DFT-r2SCAN run on ScMgAl2 (P4/mmm) finished: number of 3d electrons per scandium atom in filled states = 2.2, DOS-weighted average of E − EF over occupied Sc 3d states = -1.56 eV, number of 3p electrons per aluminum atom in filled states = 2.6, DOS-weighted average of E − EF over occupied Al 3p states = -2.69 eV
r²SCAN+rVV10 run on Nb2PdSe6 (C2/m) finished: average net Bader charge per Pd atom = 0.11 e, average net Bader charge per Nb atom = 1.67 e, average net Bader charge per Se atom = -0.58 e
DFT-r2SCAN run on Hf2Nb2Rh (I4/mmm, No. 139) finished: size of the Nb NMR quadrupolar coupling CQ = 50.5 MHz, frequency of the uppermost Nb NQR line = 8.41 MHz, rhodium electric field gradient (Vzz) = -6.08 ×10²¹ V/m², EFG asymmetry (Rh) = 0.00
DFT-r2SCAN run on AgMgScF6 (P-31c, No. 163) finished: bulk elastic modulus = 52 GPa
DFT-r2SCAN run on Ce3Sn (Pm-3m, No. 221) finished: R at λ = 450 nm = 55 %, R at λ = 550 nm = 57 %, R at λ = 633 nm = 56 %, R at λ = 650 nm = 57 %
r²SCAN+U+rVV10 run on TlCoIrCl6 (C2, No. 5) finished: effective electron mass at 9° to the [10−1] direction = 17 m_e, conduction-band effective mass along the [101] axis = 38 m_e
r²SCAN shifted to the HSE06 gap + SOC run on Bi(TeO3)F (P21/m) finished: long-wavelength index of refraction = 1.96, electronic dielectric constant = 3.82, real refractive index (589 nm) = 2.02, birefringence in the long-wavelength limit = 0.194, 589 nm birefringence = 0.223, Abbe's number = 21
r²SCAN+rVV10 run on Na2Ga2Te3 (C2/m) finished: hole effective mass at 11° from the normal to the ab plane = 0.38 m_e, hole eff. mass (b direction) = 2.0 m_e, hole effective mass at 11° from the a axis = 2.2 m_e
r²SCAN+U run on Rb3ZnNi2F9 (P-3m1, No. 164) finished: zinc electric field gradient (Vzz) = 0.00 ×10²¹ V/m², nickel electric field gradient (Vzz) = 0.007 ×10²¹ V/m², EFG asymmetry (Ni) = 0.00, size of the Ni NMR quadrupolar coupling CQ = 0.026 MHz, frequency of the uppermost Ni NQR line = 0.013 MHz
r²SCAN+rVV10 run on Sr5Ca3Te8 (R-3m, No. 166) finished: bandgap pressure coefficient αP = -68.2 meV/GPa, computed band-gap deformation potential dE_g/d ln V = 2.62 eV, computed dE_g^dir/d ln V = 2.62 eV, modulus of hydrostatic compression = 38.4 GPa
r²SCAN+rVV10 run on CsPbBrCl2 (P4/mbm, No. 127) finished: modulus of hydrostatic compression = 23.9 GPa
DFT-r2SCAN run on La5AuIn2 (Pbam, No. 55) finished: width of the photon-energy range with hyperbolic dispersion = 0.00 eV, mean imaginary dielectric constant ε₂ due to interband transitions at wavelengths of 800 to 2500 nm = 43